Computed values

compound	case	theory	remark	result
Si(111), with one H on each top Si atom, after 7.8 exchanges per nm² of H for F	one impact of a neutral 50 eV Ar atom, incident along the normal, aimed at a point 0.1 Å from the highest Si atom, on a line that passes 0.10 Å from F 1.6 Å above the top and 0.10 Å from Si at the top, slab at 0 K, depths below the host's highest atom, negative above it	r²SCAN molecular dynamics	one trajectory, not a mean	increase in potential energy at t = 44.5 fs 9.36 eV; increase in potential energy at t = 69.6 fs 25.27 eV; increase in potential energy at t = 99.3 fs 20.24 eV; increase in potential energy at t = 136.9 fs 20.31 eV; increase in potential energy at t = 206.4 fs 17.66 eV; increase in potential energy at t = 241 fs 15.72 eV
α-quartz SiO2(0001) with 9.7 geminal silanols per nm², after 6.3 exchanges per nm² of OH for Cl	one impact of a neutral 50 eV Ar atom, incident along the normal, aimed at a point 0.1 Å from the highest Si atom, on a line that passes 1.97 Å from Cl 2.7 Å above the top and 1.32 Å from H 1.7 Å above the top, slab at 0 K, depths below the host's highest atom, negative above it	r²SCAN molecular dynamics	the total energy wasn't well conserved; one trajectory, not a mean	increase in potential energy at t = 26.5 fs 2.14 eV; increase in potential energy at t = 30.9 fs 6.29 eV; increase in potential energy at t = 39.8 fs 21.50 eV; increase in potential energy at t = 87.7 fs 28.67 eV; increase in potential energy at t = 209 fs 21.09 eV; increase in potential energy at t = 331 fs 14.22 eV
(0001)-oriented fluorinated α-Al2O3 with 5.1 terminal F per nm² and 5.1 bridging F per nm²	recoil ejection of Al from the surface, Al launched straight out along the surface normal, E_recoil = 24.94 eV, 5×Al-O + 1×Al-F bonds, 3.24 Å under the highest atom, A = 1.37 nm², T = 0 K, one run	r²SCAN molecular dynamics	-	increase in potential energy at t = 4.1 fs 2.35 eV; increase in potential energy at t = 8.49 fs 4.60 eV; increase in potential energy at t = 12.35 fs 5.35 eV; increase in potential energy at t = 17.22 fs 6.75 eV; increase in potential energy at t = 21.62 fs 8.50 eV; increase in potential energy at t = 27.46 fs 10.68 eV
WSe2 monolayer	one impact of a neutral 25 eV Kr atom, normally incident, impact parameters 0.51 Å (Se, at the top) and 1.48 Å (W, 1.7 Å below the top), 0 K, depth zero at the highest host atom, positive inward, negative outward	r²SCAN molecular dynamics	one trajectory, not a mean	increase in potential energy at t = 1.3 fs -0.02 eV; increase in potential energy at t = 9.8 fs 0.07 eV; increase in potential energy at t = 18.5 fs 0.89 eV; increase in potential energy at t = 27.4 fs 5.10 eV; increase in potential energy at t = 38.8 fs 12.83 eV; increase in potential energy at t = 41.7 fs 12.21 eV